germanium–silicon containing 30% silicon and 10^15.2 gallium atoms/cm³, annealed at 675 °C following growth at 700 °C in a hydrogen ambient of 10^−2 bar by VASP (PBEsol) → log₁₀(p/cm⁻³) 18.89, solute supersaturation Δμ -1.51 eV